First-principles data

With r2SCAN meta-GGA, we obtain for Ta4BeB7 (P-6m2, no. 187) an E_f of -0.71 eV per atom. Calculations on LaAuCdAs2 (P3m1) with r2SCAN+rVV10 yield an E_f of -0.82 eV per atom. Calculations on KLaCoO3 (P4/mmm, no. 123) with r2SCAN+U yield an E_f of -2.25 eV per atom. With r2SCAN+U, we obtain for Mn4Al5Cr3O16 (P2/m) an E_f of -2.77 eV per atom. With r2SCAN+rVV10, we obtain for Ag2ZnGeTe4 (I-4, no. 82) an E_f of -0.18 eV per atom. With r2SCAN+rVV10, we obtain for Hg9O8Cl2 (P-1, no. 2) an E_f of -0.49 eV per atom. Calculations on Bi2SnTe4 (R-3m, no. 166) with r2SCAN meta-GGA yield an E_f of -0.27 eV per atom. In experiments on it, the formation enthalpy is -170.5 kJ/mol (298 K, EMF). With r2SCAN+U, we obtain for CaCoF4 (C2/c) an E_f of -3.27 eV per atom. With r2SCAN meta-GGA, we obtain for CsAgHgSe2 (Cmme) an E_f of -0.64 eV per atom. Calculations on Ba3V2S8 (R-3m, no. 166) (without spin polarization) with DFT (PBE) yield an E_f of -1.47 eV per atom. Calculations on K2NiF4-type K2MgF4 with r2SCAN+rVV10 yield an E_f of -3.44 eV per atom. Calculations on BiCrO4 (P6222, no. 180) with r2SCAN+U yield an E_f of -1.56 eV per atom. Calculations on NaTlPb2F6 (P3m1, no. 156) with r2SCAN meta-GGA yield an E_f of -2.44 eV per atom. Calculations on Mg2MnPt3 (P4/mmm, no. 123) with r2SCAN meta-GGA yield an E_f of -0.84 eV per atom. Calculations on CaRh2BeB2 (Cmmm, no. 65) with DFT (PBE) yield an E_f of -0.39 eV per atom. Calculations on ZnCrO4 (Cmcm) with r2SCAN+U yield an E_f of -1.70 eV per atom.